First-principles data

r2SCAN+rVV10 predicts that Si2H6 adsorbed on bare Si(100), with buckled dimers (p(2×2)) (1.18 nm² cell) has a shortest adsorbate–surface H–Si distance (H of the adsorbate, Si of the surface) of 1.79 Å and a maximum fractional increase in the molecule's Si-H bond length upon adsorption of 5 %.

RPBE//rev-vdW-DF2 predicts that CH$_3$ on Ir(211) (cell cross-section 1.09 nm^2) has an average adsorption energy per adsorbate at a coverage of 10.1 nm⁻² (negative if bound) of -1.38 eV and an average adsorption energy per adsorbate at a coverage of 11.0 nm⁻² (negative if bound) of -1.23 eV.

HSE06 predicts that wurtzite Al0.75Sc0.25N with Ca on 2.08% of the cation sites and Hf on 2.08% of the cation sites (stress-free, one quasi-random Al34Sc12HfCaN48 cell) has an open-circuit LA velocity along c, v$_L$^D of 8.98 km/s.

RPBE gives Al on Os's site paired with one Os vacancy in OsAl (Pm$\bar{3}$m, no. 221) (remark: not checked against measurements; uses lower magnetic states in which it wasn't relaxed) an association energy (isolated defects minus complex) for Os vacancy and Al on Os's site of 0.16 eV.

rev-vdW-DF2 predicts that SiH adsorbed on Co/Si-terminated CoSi(100) (cell cross-section 1.17 nm^2) (remark: not checked against measurements; the surface itself rearranges) has an average formation energy per adsorbate with respect to SiH$_4$ and H$_2$ gases, 13.7 adsorbates/nm² of -0.45 eV and an average formation energy per adsorbate with respect to SiH$_4$ and H$_2$ gases, 14.5 adsorbates/nm² of -0.38 eV.

ωB97M-V//ωB97X-D3(BJ) gives gaseous NiCl2(NH3) (name: amminedichloronickel) (remark: not checked against measurements) a vertical IP of 10.23 eV, a vertical electron affinity (VEA) of 1.80 eV, an adiabatic EA of 1.94 eV and an anion vertical detachment energy of 2.07 eV.

r2SCAN+rVV10 gives polar orthorhombic ZrO$_2$ (space group 29) with cation-site Gd at 6.25% and compensating O vacancies on 1.56% of the O sublattice ((111)-oriented film, ε = +1% (biaxial), one Zr$_{30}$Gd$_2$O$_{63}$ special quasirandom structure, monodomain, x1 along the long cell axis, x3 along P referenced to fluorite) (remark: not checked against measurements) an elastic modulus C11 of 327 GPa, an elastic modulus C22 of 371 GPa, an elastic modulus C33 of 376 GPa, an elastic modulus C23 of 126 GPa, an elastic modulus C13 of 101 GPa and an elastic modulus C12 of 131 GPa.

optB88-vdW//rev-vdW-DF2 predicts that the I adatom on the Al-terminated (110) surface of γ-TiAl (remark: the same calculation in rev-vdW-DF2 missed its lab check) has an adsorption energy E$_{ads}$ (negative = bound) of -2.60 eV and a formation energy relative to HI(g) and H$_2$(g) of -1.53 eV.

r2SCAN with HSE06 band edges gives interstitial Au in rutile (TiO$_2$) (each chemical potential set to the energy per atom of the pure element) (remark: a lower state may be missing; not checked against measurements) a defect formation energy with E$_F$ halfway between the VBM and CBM of 4.13 eV and a stable charge state q at midgap E$_F$ of 3 e.

r2SCAN with semicore states gives an O atom (bonded to 1 Ga and 2 Zn at 1.78 to 1.97 Å) in InGaZnO$_4$ (amorphous, low density, 4.75 g/cm³) (pristine structure from quench run 1) (remark: such values missed their lab check; a learned potential made the glass) a ¹⁷O QCC (C_Q) of 5.51 MHz.

r2SCAN-D4//ωB97X-D3(BJ) predicts that dissociative electron attachment to gas-phase HfCl$_3$(OCH$_2$CF$_3$) yielding HfCl$_2$(OCH$_2$CF$_3$)⁻ + Cl (remark: not checked against measurements) has a thermochemical onset at 0 K of 4.28 eV.

harmonic transition-state theory on rev-vdW-DF2 gives TiNCl* dissociation to TiN* + Cl* on TiN(100) (N/Ti termination) (remark: this method missed its lab check on barriers) a 200 °C forward rate constant, log10(k/s⁻¹) of -0.2, a 300 °C forward rate constant, log10(k/s⁻¹) of 2.0, a 400 °C forward rate constant, log10(k/s⁻¹) of 3.5 and a log10 k$_b$ (s⁻¹ per site, unit coverages) at 300 °C of 11.2.

transition-state theory on rev-vdW-DF2//r2SCAN+rVV10 predicts that the reaction C4H7O* → C3H7* + CO* at a full inhibitor layer of butanoic acid (bound by nPrCOOH → C4H7O* + O* + ½ H2; 3.9 per nm²) on bare (110) face of molybdenum (simulation cell cross-section 1.54 nm²) (remark: r2SCAN+rVV10 missed its lab check on layers' densities and losses; faster ways of decomposing weren't searched; the product can fall back, so it assumes a further step that takes 1 s; the products may lie far above their lowest places) has a common logarithm of the net per-site reaction rate in s⁻¹ at 150 °C, competition from other reactions ignored of -16.1, a common logarithm of the net per-site reaction rate in s⁻¹ at 250 °C, competition from other reactions ignored of -13.0, a common logarithm of the net per-site reaction rate in s⁻¹ at 350 °C, competition from other reactions ignored of -10.9 and a common logarithm of the net per-site reaction rate in s⁻¹ at 450 °C, competition from other reactions ignored of -9.4.

r2SCAN+rVV10 gives cubic (zinc blende) Al$_{0.75}$Sc$_{0.25}$N with 12.5 cation% substitutional Ca and compensating N vacancies (4.17% of N sites) (relaxed lattice parameters and positions (zero stress), one Al$_{30}$Sc$_{12}$Ca$_6$N$_{46}$ SQS, no configurational averaging) a volume per cation site of 24.09 Å^3.

PBE0-D3(BJ)//ωB97X-D3(BJ) predicts that the gas-phase dissociative electron attachment e⁻ + TiO(OH) → Ti(OH)⁻ + O (remark: not checked against measurements) has a thermochemical onset at 0 K of 6.03 eV.

r2SCAN+rVV10//rev-vdW-DF2 predicts that H$_2$ dissociation (H$_2$* → 2 H*) on Ru(10$\bar{1}$5) with 2.4 preadsorbed Cp ligands per nm² (cell cross-section 1.69 nm^2) (remark: the same calculation in rev-vdW-DF2 missed its lab check on clean surfaces' barriers; the search may have missed a lower arrangement of the layer; the top lies below the separated reactants or products) has a transition-state energy relative to the adsorbed reactant of -0.01 eV, a reverse activation energy relative to the separately adsorbed products of 0.70 eV and a saddle-point energy with respect to the gaseous reactant of -0.71 eV.

HSE06-D3(BJ)//r2SCAN+rVV10 gives the reaction Mg* + 2 F* + 2 pyridine(g) → Mg vacancy + MgF2(py)2(g) (py = pyridine) at a top Mg atom (originally bonded to 5 F) on MgF$_2$(110) surface (1.58 nm^2 surface supercell) (remark: not checked against measurements) an overall ΔE per removed atom of 3.39 eV.

r2SCAN+rVV10 gives Sc-doped tetragonal (P42/nmc) Hf$_{0.5}$Zr$_{0.5}$O$_2$ with Sc on 12.5% of cation sites and compensating vacancies on 3.12% of O sites (film constrained in plane to the (111) net of the polar phase, biaxially strained by -2%, own lowest-energy orientation, alloy modeled by one Hf$_{14}$Zr$_{14}$Sc$_4$O$_{62}$ SQS) (remark: this method missed its lab check) a tr(ε^S)/3 (static, relative) of 35.4, a zero-frequency out-of-plane permittivity, strain-clamped, with the fourfold axis roughly 55° from the film normal of 42.6, a smallest eigenvalue of the static ε$_r$ tensor at zero strain change of 20.5, an intermediate principal static dielectric constant at constant strain of 31.3 and a largest principal low-frequency dielectric constant, clamped (fixed strain) of 54.5.

LAK on r2SCAN geometries predicts that interstitial H (charge 0; with a neutral H atom or a hole on O) in amorphous In-Ga-Zn oxide (In:Ga:Zn = 1:1:4) (remark: not checked against measurements; a learned potential made the glass; such forms are almost never the stable ones; most sites ionize in HSE06) has a total In, Ga and H hyperfine broadening of the ESR signal (1σ), average of 8 sites of 14.8 mT, a standard deviation σ of the entire electron paramagnetic resonance spectrum due to indium, gallium and hydrogen hyperfine splittings, smallest of 8 sites of 11.4 mT, an rms width of the whole ESR spectrum from In, Ga and H hyperfine splittings (largest of 8 sites) of 22.0 mT and a standard deviation (1σ) across 8 sites of the overall rms ESR linewidth from In, Ga and H hyperfine coupling of 3.7 mT.

r2SCAN+rVV10 predicts that a free-standing (001) film of 6 cation layers cut from polar orthorhombic (Pca21) HfO2 (polar axis c, with 2 NH3 taken up on each face per 26 Å² cell, faces named by its polarization as cut) (remark: not checked against measurements; the film left that phase as it relaxed, and what it became depends on the search) has a surface excess energy per unit area relative to the parent crystal and gaseous NH$_3$ at 0 K, averaged over both sides of 0.566 J m-2 and a relative energy (references: bulk monoclinic P21/c and free NH$_3$, 0 K) of 198.9 meV per cation.

PBEsol (partly with r2SCAN force constants) + T-matrix and Boltzmann transport predicts that Ca substituting for In in bixbyite In$_2$O$_3$ (1 × 10²⁰ cm⁻³ defects in the -1 charge state on C2 indium sites, relaxation time approximation at 300 K, excluding phonon scattering by free carriers) (remark: the same calculation in r2SCAN missed its lab check on dopants that give free carriers; the defect's scattering is probably a little low) has an upper cutoff frequency for 50% of the cumulative phonon thermal conductivity of 1.5 THz and a phonon MFP at 50% thermal conductivity accumulation of 120 nm.

rev-vdW-DF2 gives the reaction Cu(hfac)2(g) + 4 [AlH(CH3)2]2(g) → CuAl2(s) + 2 Al(hfac)(CH3)2(g) + 4 Al(CH3)3(g) + 4 H2(g) (hfac: hexafluoroacetylacetonate) (remark: this method missed its lab check, putting depositions too far uphill) a reaction energy from total electronic energies of -2.83 eV, a reaction free energy at 200 °C with each gas at 1 bar of -6.39 eV, a reaction free energy at 300 °C with each gas at 1 bar of -7.08 eV and a reaction free energy at 400 °C with each gas at 1 bar of -7.77 eV.

PBEsol gives polar orthorhombic (Pca21) Hf0.5Zr0.5O2 with Gd on 6.25% of the cation sites and compensating vacancies on 1.56% of the O sites ((111) film at +2% biaxial strain, one quasi-random Hf15Zr15Gd2O63 cell) (remark: not checked against measurements) a lattice constant a of 5.298 Å, a lattice parameter b of 5.097 Å and a lattice constant c of 5.120 Å.

DD-r2SCAN gives a defect pair of a substitutional C atom and a single vacancy in diamond-cubic Ge (Fd$\bar{3}$m, no. 227) (total magnetic moment 0 μB for q = 0 and 1 μB for q = -1) (remark: the spin is unsure; may be a broken-symmetry spin state; from an extrapolated curve; such barriers missed their lab check, and real ones can be far lower) a ΔE$_b$ for e⁻ capture (Marcus), initial charge state 0 of 0.78 eV, a classical thermal barrier for hole capture from the 1D configuration-coordinate model, starting charge state -1 of 0.02 eV and a nonradiative hole capture barrier in the Marcus approximation, charge state -1 before capture of 0.03 eV.